DFT results

| compound | space group | functional | remark | absorption threshold for vertical transitions at α = 1 μm⁻¹ [eV] | calculated absorption onset energy minus bandgap [eV] | absorption threshold for vertical transitions at α = 10 μm⁻¹ [eV] | direct contribution to the absorption coefficient at 589 nm [per μm] | ideal solar cell efficiency η (thickness L = 0.5 μm, direct absorption) [%] |
|---|---|---|---|---|---|---|---|---|
| olivine-type LiScSiO4 | - | r2SCAN shifted to the HSE06 gap | - | 6.74 | 0.09 | 7.28 | 0.00 | 0.0 |
| Na2InO2F | Pmmn | r2SCAN shifted to the HSE06 gap | - | 4.21 | 0.61 | 4.56 | 0.00 | 0.0 |
| NaBrO2 | P21/c | r2SCAN shifted to the HSE06 gap | - | 3.68 | 0.04 | 4.19 | 0.00 | 0.6 |
| Y2CuO4 | No. 64 | r2SCAN shifted to the HSE06 gap | - | 3.43 | 0.60 | 3.45 | 0.00 | 1.3 |
| Ac5As2O10Cl | No. 12 | r2SCAN shifted to the HSE06 gap | - | 4.81 | 0.12 | 5.26 | 0.00 | 0.0 |
| Cs4GeSiS6 | Cm | r2SCAN+rVV10 shifted to the HSE06 gap | - | 3.89 | 0.22 | 4.54 | 0.00 | 0.2 |
| Na3AcPu2S6 | C2/m | r2SCAN shifted to the HSE06 gap | - | 2.81 | 0.05 | 3.54 | 0.00 | 6.5 |
| Bi3O4F | No. 5 | r2SCAN shifted to the HSE06 gap | - | 3.66 | 0.07 | 4.43 | 0.00 | 0.6 |
| Sr2InGaO5 | Cmc21 | r2SCAN shifted to the HSE06 gap | - | 4.04 | 0.16 | 5.00 | 0.00 | 0.0 |
| C6H10CuLi2O11 | No. 2 | r2SCAN+rVV10 shifted to the HSE06 gap | - | 5.45 | 0.97 | 6.15 | 0.00 | 0.0 |
| KLaI4 | P2/m | r2SCAN+rVV10 shifted to the HSE06 gap | - | 3.82 | 0.44 | 4.09 | 0.00 | 0.4 |
| FeScO3 | P63cm | r2SCAN+U shifted to the HSE06 gap | - | 3.05 | 0.02 | 4.35 | 0.00 | 4.0 |
| (C6H8N4)I2 | No. 12 | r2SCAN+rVV10 shifted to the HSE06 gap | - | 3.83 | 0.01 | 4.15 | 0.00 | 0.2 |
| Li4PdP2S8 | P-1 | r2SCAN shifted to the HSE06 gap | - | 3.04 | 0.30 | 3.86 | 0.00 | 3.4 |
| C8H10CdK2N2 | C2/c | r2SCAN+rVV10 shifted to the HSE06 gap | - | 6.38 | 0.22 | 6.51 | 0.00 | 0.0 |
| MgSnF6 | No. 148 | r2SCAN shifted to the HSE06 gap | - | 8.08 | 0.28 | 8.37 | 0.00 | 0.0 |
| RbKCO3 | No. 15 | r2SCAN shifted to the HSE06 gap | - | 7.16 | 1.43 | 8.36 | 0.00 | 0.0 |
| RbHg2O2 | No. 2 | r2SCAN shifted to the HSE06 gap | - | 2.80 | 0.25 | 3.00 | 0.00 | 6.4 |
| C4H10N4O6 | P21/c | r2SCAN+rVV10 shifted to the HSE06 gap | - | 4.96 | 0.05 | 5.89 | 0.00 | 0.0 |
| CsRuH2F8 | No. 12 | r2SCAN shifted to the HSE06 gap | - | 3.90 | 0.13 | 5.57 | 0.00 | 0.1 |
| MgBeGeO4 | No. 82 | r2SCAN shifted to the HSE06 gap | - | 5.99 | 0.16 | 6.58 | 0.00 | 0.0 |
| α-C2H2O4 | - | r2SCAN+rVV10 shifted to the HSE06 gap | - | 5.02 | 0.06 | 5.63 | 0.00 | 0.0 |
| ZnSnF4 | No. 1 | r2SCAN shifted to the HSE06 gap | - | 4.60 | 0.09 | 4.78 | 0.00 | 0.0 |
| C16H20F12O4 | P-1 | r2SCAN+rVV10 shifted to the HSE06 gap | - | 8.29 | 0.21 | 8.63 | 0.00 | 0.0 |
| CsInCl2F2 | No. 123 | r2SCAN+rVV10 shifted to the HSE06 gap | - | 5.44 | 0.36 | 6.40 | 0.00 | 0.0 |
| C3H11N6O3PS2 | No. 2 | r2SCAN+rVV10 shifted to the HSE06 gap | - | 4.84 | 0.08 | 5.24 | 0.00 | 0.0 |
| BaZn2Si2O7 | No. 63 | r2SCAN shifted to the HSE06 gap | - | 5.98 | 0.71 | 6.77 | 0.00 | 0.0 |
| BaGa2B2O7 | Cmcm | r2SCAN shifted to the HSE06 gap | - | 6.14 | 0.11 | 7.02 | 0.00 | 0.0 |
| CsBrF2 | No. 166 | r2SCAN shifted to the HSE06 gap | - | 6.91 | 2.00 | 7.12 | 0.00 | 0.0 |
| Cs2HfBr4F2 | No. 139 | r2SCAN+rVV10 shifted to the HSE06 gap | - | 4.81 | 0.29 | 4.92 | 0.00 | 0.0 |
| SrCrF5 | No. 19 | r2SCAN+U shifted to the HSE06 gap | - | 5.85 | 0.04 | 8.28 | 0.00 | 0.0 |
| Cs2PrBiS4 | No. 10 | r2SCAN+rVV10 shifted to the HSE06 gap | 4f levels left out | 3.05 | 0.45 | 3.47 | 0.00 | 3.6 |